Calculated properties

LAK + Boltzmann transport with a constant relaxation time run on L12 Pt3In (Pm-3m, #221), r2SCAN structure (remark: the same calculation in r2SCAN missed its lab check on Hall coefficients for a constant mean free path) finished: weak-field ordinary Hall coefficient at 295 K = 2.70 ×10⁻¹⁰ m³/C
HSE06 + Boltzmann transport with a constant relaxation time run on hexagonal MgAuGa (P-62m, #189), r2SCAN structure (remark: the same calculation in r2SCAN missed its lab check on Hall coefficients for a constant mean free path; the mean Hall coefficient's sign depends on the scattering that is assumed) finished: normal Hall coefficient at 295 K (low field along a, negative for n-type conduction) = 0.928 ×10⁻¹⁰ m³/C, R_H (ordinary, B → 0, B ∥ c, T = 295 K, negative if electron-like) = 3.07 ×10⁻¹⁰ m³/C, ordinary Hall coefficient R_0 in the weak-field limit at 295 K, averaged over directions (negative for electron-like carriers) = 1.64 ×10⁻¹⁰ m³/C
PBEsol + Boltzmann transport with a constant mean free path run on hexagonal Nb3S4 (P63/m, #176), r2SCAN structure (remark: the same calculation in r2SCAN missed its lab check; the mean Hall coefficient's sign depends on the scattering that is assumed; so anisotropic that a polycrystal's value can lie far from the mean) finished: normal Hall coefficient at 295 K (low field along a, negative for n-type conduction) = 2.68 ×10⁻¹⁰ m³/C, R_H (ordinary, B → 0, B ∥ c, T = 295 K, negative if electron-like) = 4.02 ×10⁻¹⁰ m³/C, ordinary Hall coefficient R_0 in the weak-field limit at 295 K, averaged over directions (negative for electron-like carriers) = 3.13 ×10⁻¹⁰ m³/C
LAK + Boltzmann transport with a constant relaxation time run on hexagonal BaSn3 (P63/mmc, #194), r2SCAN structure (remark: the same calculation in r2SCAN missed its lab check on Hall coefficients for a constant mean free path; so anisotropic that a polycrystal's value can lie far from the mean) finished: normal Hall coefficient at 295 K (low field along a, negative for n-type conduction) = -0.330 ×10⁻¹⁰ m³/C, R_H (ordinary, B → 0, B ∥ c, T = 295 K, negative if electron-like) = -24.5 ×10⁻¹⁰ m³/C, ordinary Hall coefficient R_0 in the weak-field limit at 295 K, averaged over directions (negative for electron-like carriers) = -8.40 ×10⁻¹⁰ m³/C
LAK + Boltzmann transport with a constant relaxation time run on rhombohedral LaNi2Si (R-3m, #166), r2SCAN structure (remark: the same calculation in r2SCAN missed its lab check on Hall coefficients for a constant mean free path; so anisotropic that a polycrystal's value can lie far from the mean) finished: normal Hall coefficient at 295 K (low field along a, negative for n-type conduction) = 1.77 ×10⁻¹⁰ m³/C, R_H (ordinary, B → 0, B ∥ c, T = 295 K, negative if electron-like) = 3.12 ×10⁻¹⁰ m³/C, ordinary Hall coefficient R_0 in the weak-field limit at 295 K, averaged over directions (negative for electron-like carriers) = 2.22 ×10⁻¹⁰ m³/C
HSE06 + Boltzmann transport with a constant mean free path run on LaOs4Sb12 (Im-3), r2SCAN structure (remark: the same calculation in r2SCAN missed its lab check) finished: weak-field ordinary Hall coefficient at 295 K = 21.3 ×10⁻¹⁰ m³/C
LAK + Boltzmann transport with a constant mean free path run on Sr5Al9 (R-3m), r2SCAN structure (remark: the same calculation in r2SCAN missed its lab check; so anisotropic that a polycrystal's value can lie far from the mean) finished: normal Hall coefficient at 295 K (low field along a, negative for n-type conduction) = 7.71 ×10⁻¹⁰ m³/C, R_H (ordinary, B → 0, B ∥ c, T = 295 K, negative if electron-like) = 3.46 ×10⁻¹⁰ m³/C, ordinary Hall coefficient R_0 in the weak-field limit at 295 K, averaged over directions (negative for electron-like carriers) = 6.29 ×10⁻¹⁰ m³/C
r2SCAN with spin–orbit coupling + Boltzmann transport with a constant mean free path run on tetragonal Mg2Ir5GeB2 (P4/mbm, #127), r2SCAN structure (remark: the same calculation in r2SCAN missed its lab check; a component's sign depends on the scattering that is assumed; so anisotropic that a polycrystal's value can lie far from the mean) finished: normal Hall coefficient at 295 K (low field along a, negative for n-type conduction) = 3.94 ×10⁻¹⁰ m³/C, R_H (ordinary, B → 0, B ∥ c, T = 295 K, negative if electron-like) = -2.08 ×10⁻¹⁰ m³/C, ordinary Hall coefficient R_0 in the weak-field limit at 295 K, averaged over directions (negative for electron-like carriers) = 1.93 ×10⁻¹⁰ m³/C
LAK + Boltzmann transport with a constant relaxation time run on cubic La4CoCd (F-43m, #216), r2SCAN structure (remark: the same calculation in r2SCAN missed its lab check on Hall coefficients for a constant mean free path) finished: weak-field ordinary Hall coefficient at 295 K = -23.9 ×10⁻¹⁰ m³/C
r2SCAN with spin–orbit coupling + Boltzmann transport with a constant mean free path run on InBi (P4/nmm), r2SCAN structure (remark: the same calculation in r2SCAN missed its lab check; without dispersion, so weakly bound layers or chains may lie too far apart; the mean Hall coefficient's sign depends on the scattering that is assumed) finished: normal Hall coefficient at 295 K (low field along a, negative for n-type conduction) = 117 ×10⁻¹⁰ m³/C, R_H (ordinary, B → 0, B ∥ c, T = 295 K, negative if electron-like) = 25.7 ×10⁻¹⁰ m³/C, ordinary Hall coefficient R_0 in the weak-field limit at 295 K, averaged over directions (negative for electron-like carriers) = 86.9 ×10⁻¹⁰ m³/C
HSE06 + Boltzmann transport with a constant relaxation time run on hexagonal KNa2 (P63/mmc, #194), r2SCAN structure (remark: the same calculation in r2SCAN missed its lab check on Hall coefficients for a constant mean free path; a lower, magnetic state may exist) finished: normal Hall coefficient at 295 K (low field along a, negative for n-type conduction) = -3.67 ×10⁻¹⁰ m³/C, R_H (ordinary, B → 0, B ∥ c, T = 295 K, negative if electron-like) = -2.57 ×10⁻¹⁰ m³/C, ordinary Hall coefficient R_0 in the weak-field limit at 295 K, averaged over directions (negative for electron-like carriers) = -3.31 ×10⁻¹⁰ m³/C
HSE06 + Boltzmann transport with a constant relaxation time run on L10 VRh, r2SCAN structure (remark: the same calculation in r2SCAN missed its lab check on Hall coefficients for a constant mean free path; the lattice has imaginary phonons at 295 K in one or more functionals) finished: normal Hall coefficient at 295 K (low field along a, negative for n-type conduction) = 1.37 ×10⁻¹⁰ m³/C, R_H (ordinary, B → 0, B ∥ c, T = 295 K, negative if electron-like) = 1.21 ×10⁻¹⁰ m³/C, ordinary Hall coefficient R_0 in the weak-field limit at 295 K, averaged over directions (negative for electron-like carriers) = 1.31 ×10⁻¹⁰ m³/C